Calculated properties

At the transition-state theory on rev-vdW-DF2//r2SCAN+rVV10 (no better than guessing on published processes) level, the initial uptake of bis(tert-butylimido)bis(dimethylamido)molybdenum after the inhibitor acetylacetone (enol) (100 Pa; a layer with a one-molecule gap in each cell wherever it stays) on bare W(110) vs. amorphous Si3N4 (4.3 nm⁻² NH2, 4.3 nm⁻² NH) (at 10 Pa precursor) (remark: this method missed its lab check on sticking probabilities; first steps on ideal surfaces, not a film's selectivity; one patch of a glass that a learned potential made; the limits are for a further step that takes 1 s or no time; the slab has a lower form; this approach missed its lab check on selectivity; uptake on W(110) may be too low) shows a lower bound on log10 of the ratio of uptake rates, W(110) to Si3N4, at 150 °C of -14.1, a lower bound on log10 of the ratio of uptake rates, W(110) to Si3N4, at 250 °C of -14.2, a lower bound on log10 of the ratio of uptake rates, W(110) to Si3N4, at 350 °C of -14.2, a maximum log10 ratio of uptake rates, W(110) over Si3N4, at 150 °C (upper bound) of -8.8, a maximum log10 ratio of uptake rates, W(110) over Si3N4, at 250 °C (upper bound) of -7.4 and a maximum log10 ratio of uptake rates, W(110) over Si3N4, at 350 °C (upper bound) of -6.5.